Simulation summary

MS1 run on orthorhombic PdTa2Si2 (Immm) finished: average volume per atom = 14.9 Å^3/atom
optB88-vdW run on tetragonal Mg2PtSrSi (I4mm) finished: average volume per atom = 22.2 Å^3/atom
HSE06 hybrid DFT run on tetragonal Al2NiRh3 (P4/mmm) finished: average volume per atom = 12.9 Å^3/atom
HSE06 hybrid DFT run on hexagonal Sc3LuB8 (P6/mmm) finished: average volume per atom = 10.3 Å^3/atom
mBEEF run on tetragonal ordered KLiSe0.5Te0.5 (P4mm) finished: average volume per atom = 27.0 Å^3/atom
BLYP run on trigonal Sn2AuNi2 (P3m1), pressure: 9 GPa finished: average volume per atom = 17.5 Å^3/atom
GGA-PBEsol run on orthorhombic AgPt2Pd2Ba (Imm2) finished: average volume per atom = 18.7 Å^3/atom
HSE06 hybrid DFT run on MgTl2SiSe4 (I-42m) finished: average volume per atom = 27.3 Å^3/atom
optB88-vdW run on orthorhombic Nb2Hf2CN (Cmmm) finished: average volume per atom = 14.9 Å^3/atom
HSE06 hybrid DFT run on tetragonal Ag3Sc2 (I4/mmm) finished: average volume per atom = 19.4 Å^3/atom
optB88-vdW run on orthorhombic BFCl2 (Cmcm), pressure: 6 GPa finished: average volume per atom = 16.1 Å^3/atom
PET-OMAD-S (machine-learned potential) run on orthorhombic ordered Al1.5Ga0.5CO (Fmm2) finished: average volume per atom = 11.4 Å^3/atom
PET-MAD-S 1.6 (machine-learned potential) run on rhombohedral TiHf2N2 (R3m) finished: average volume per atom = 13.1 Å^3/atom
PET-OMAD-S (machine-learned potential) run on cubic Mo5V3 (Im-3m) finished: average volume per atom = 14.4 Å^3/atom
HSE06 hybrid DFT run on In5N3P2 (R-3m) finished: average volume per atom = 15.5 Å^3/atom
DFT-LDA run on monoclinic Cs2H2SSe (Pm) finished: average volume per atom = 28.6 Å^3/atom